Calculated properties

Within r2SCAN+rVV10 on rescaled rev-vdW-DF2 geometries, P_Ni in NiAl(110) (Al/Ni-terminated, site depth 4.2 Å) (remark: the same calculation in rev-vdW-DF2 missed its lab check on pure metals) is found to have a substitution energy ΔE_sub (P source: PH3 gas minus 3/2 H2, Ni sink: bulk ferromagnetic Ni) of 2.24 eV.
Nb-site Rh in amorphous Ni60Nb40 (unweighted average over sites) was studied in PBEsol on r2SCAN geometries (remark: not checked against measurements; a learned potential made the glass; only 2 sites gave a value), where its substitution energy relative to bulk Rh and bulk Nb equals -0.30 eV.
Sn_Si in CoSi2(110) (Co/Si-terminated, site depth 3.8 Å) was studied in r2SCAN+rVV10 on rescaled rev-vdW-DF2 geometries (remark: the same calculation in rev-vdW-DF2 missed its lab check on pure metals), where its energy change on replacing one silicon atom with tin (source: solid α-tin, sink: solid silicon) equals 1.77 eV.
Si-terminated TaSi2(10-12) with one Si atom in the surface plane replaced by Ti was studied in BEEF-vdW on rescaled rev-vdW-DF2 geometries (remark: the same calculation in rev-vdW-DF2 missed its lab check on pure metals), where its substitution energy of Ti for Si relative to bulk Ti and bulk Si equals 1.17 eV and its energy of the impurity at this site relative to the same kind of site 4.2 Å deep (negative means more stable here) equals 0.19 eV.